Calculated properties

According to r2SCAN+D3(BJ), Hf<sub>3</sub>GeO<sub>8</sub> in I-42m has a volume of 10.7 A^3/atom.
According to HISS, NbIrTiAl in F-43m (remark: not the ground state) has a wavenumber of the lowest-lying optical phonon at the Brillouin zone centre (negative if imaginary) of 177.2 cm⁻¹.
At the HSE06+D3(BJ) level, Ga4Te3Se in Pm shows a volume of 27.5 A^3/atom.
According to optB86b-vdW, MoPd<sub>2</sub> in I4/mmm (at the lattice parameters of TaPd<sub>2</sub>) has a mean density of states in a window of roughly ±0.2 eV centred on E<sub>F</sub> of 0.985 states/eV per atom and an average band velocity magnitude at E<sub>F</sub> of 1.922 10⁵ m/s.
According to DFT-PBEsol, Ga2Al4InP7 in Cm (remark: doubtful) has a relative permittivity ε<sub>r</sub> (electronic contribution, averaged over directions) of 9.298 and a directionally averaged long-wavelength refractive index of 3.049.
At the optPBE-vdW level, ordered W<sub>0.5</sub>Mo<sub>0.5</sub>Pt in Pmmm shows a bulk modulus of 277 GPa.
At the MACE-MPA-0+D3(BJ) (machine-learned potential) level, InGa<sub>2</sub>TeSe<sub>2</sub> in P3m1 (+2.4% (0001) biaxial strain) shows a total energy per atom referenced to zero strain of 8.316 meV atom⁻¹ and a half-trace of the in-plane stress tensor (compression negative) of 1.920 GPa.
At the WC level, Ta3N in P-6m2 shows a mean density of states in a window of roughly ±0.2 eV centred on E<sub>F</sub> of 0.740 states/eV per atom and an average band velocity magnitude at E<sub>F</sub> of 3.849 10⁵ m/s.
At the rev-vdW-DF2 level, As<sub>2</sub>SSe<sub>2</sub> in R-3m (-1.5% (0001) biaxial strain) shows a total energy per atom referenced to zero strain of 4.135 meV atom⁻¹ and a half-trace of the in-plane stress tensor (compression negative) of -1.975 GPa.
At the HSE06+BSE level, LaCN<sub>2</sub>Br in P2<sub>1</sub>/m (at the lattice parameters of LaCN<sub>2</sub>Cl) (remark: doubtful) shows a binding energy of the lowest zero-momentum exciton of 0.749 eV, an E<sub>opt</sub> (first bright exciton) of 4.179 eV and a real part of the complex refractive index at 589 nm with excitonic effects of 2.281.
According to DFT-r2SCAN, Rh2PtAl in P4/mmm has an E<sub>f</sub> of -0.58 eV atom⁻¹.
At the PET-OMAD-S (machine-learned potential) level, ordered Sn<sub>0.5</sub>Ge<sub>0.2</sub>Si<sub>0.3</sub> in R3m shows a wavenumber of the lowest-lying optical phonon at the Brillouin zone centre (negative if imaginary) of 26.65 cm⁻¹.
According to DFT (LDA), Ga2AlP2As in I-4m2 (-2.25% biaxial strain in the (001) plane) has a volume of 20.3 A^3/atom.
According to DFT-r2SCAN, WC-type zirconium monosulfide in P-6m2 (+1% (10-10) biaxial strain) (remark: without LO-TO splitting) has a top zone-centre optical mode of 316 cm⁻¹.
At the mBEEF level, Ti<sub>2</sub>AuAg<sub>3</sub> in P4mm shows a mean density of states in a window of roughly ±0.2 eV centred on E<sub>F</sub> of 0.479 states/eV per atom, a near-E<sub>F</sub> spin polarization of 40.62 % and a maximum atom-resolved spin moment of 0.686 Bohr magnetons.
According to OFR2, Ir<sub>2</sub>Au in I4/mmm has a volume of 15.2 A^3/atom.
According to DFT-r2SCAN, RuIr<sub>3</sub>Ga<sub>4</sub> in Im-3m has a mean density of states in a window of roughly ±0.4 eV centred on E<sub>F</sub> of 0.178 states/eV per atom, a G<sub>H</sub> of 99.33 GPa, a Hill Young's modulus E<sub>H</sub> of 262.6 GPa, a highest Γ-point phonon frequency of the simulation cell of 250.6 cm⁻¹, a mixing energy relative to IrGa and RuGa in the Pm-3m structure of -67.35 meV atom⁻¹ and a Poisson's ratio (Voigt–Reuss–Hill average) of 0.322.
At the DFT-PBEsol level, ordered Sc<sub>0.5</sub>Ga<sub>0.25</sub>Al<sub>0.25</sub>N in I-4 shows a calculated lowest direct bandgap of 2.810 eV.
According to DFT-PBEsol, ordered Cd<sub>0.75</sub>Zn<sub>0.25</sub>S in P-43m has a calculated lowest direct bandgap of 1.206 eV.
According to PET-OMAD-S (machine-learned potential), Ti<sub>2</sub>Zr<sub>4</sub>N<sub>3</sub> in Cm has a wavenumber of the lowest-lying optical phonon at the Brillouin zone centre (negative if imaginary) of 141.1 cm⁻¹.
According to r2SCAN+D3(BJ)-ATM, Au4H4SeS3 in Cm (-1.6% biaxial strain in the (100) plane) has a volume of 18.8 A^3/atom.
Measurements on Sc2Se3 (Fddd) find a band gap of 2.13 eV. According to rev-vdW-DF2, Sc<sub>2</sub>Se<sub>3</sub> (scandium(III) selenide) in Pnma has a calculated band gap of 0.20 eV.
At the mTASK level, ordered Sc<sub>0.5</sub>In<sub>0.5</sub>N in P4/nmm (-1.5% (001) biaxial strain) shows a calculated lowest direct bandgap of 1.590 eV.
At the DFT-PBEsol level, In<sub>4</sub>BP<sub>4</sub>As in I-4m2 (at a pressure of 1 GPa) shows a volume of 22.4 A^3/atom.
At the DFT-r2SCAN level, ordered Ge<sub>0.7</sub>Si<sub>0.3</sub> in R3m (+0.8% (11-20) biaxial strain) (remark: without LO-TO splitting) shows a top zone-centre optical mode of 464 cm⁻¹.
According to DFT-HSE06, BaLaAuS<sub>2</sub>Se in Cmcm has a ρ<sub>calc</sub> of 6.208 g cm⁻³, a nearest-neighbor distance averaged over all atoms of 2.721 Å, a cell parameter a of 4.237 Å, a unit-cell edge length b of 14.08 Å, a lattice constant c of 11.05 Å and a mean distance between the gold site and the 4 closest atoms of 2.589 Å.
At the DFT-r2SCAN level, Cu2Al3GaO8 in R-3m (remark: doubtful: the cell's symmetry or starting geometry may have kept it from a lower structure) shows an E<sub>f</sub> of -2.29 eV atom⁻¹.
At the PET-OMat-S (machine-learned potential) level, ordered In<sub>0.4</sub>Ga<sub>0.6</sub>P<sub>0.8</sub>As<sub>0.2</sub> in R3m shows a wavenumber of the lowest-lying optical phonon at the Brillouin zone centre (negative if imaginary) of 38.79 cm⁻¹.
According to DFT-PBEsol, BaZrPt in P4/nmm has a volume of 27.7 A^3/atom.
According to WC, ordered Cd<sub>0.8</sub>Hg<sub>0.2</sub>Se<sub>0.2</sub>Te<sub>0.8</sub> in R3m has an E<sub>f</sub> of -0.27 eV atom⁻¹.
At the DFT-r2SCAN level, Hg3MgSe4 in R3m shows a wavenumber of the lowest-lying optical phonon at the Brillouin zone centre (negative if imaginary) of 18.42 cm⁻¹.
Experiment gives unstrained Ir (fcc, Fm-3m) a band gap of 0 eV (a metal, no gap). At the DFT (LDA) level, hcp iridium (ε<sub>biax</sub> = +3.6% in the (11-20) plane, all other strains zero) shows a calculated band gap of 0.00 eV.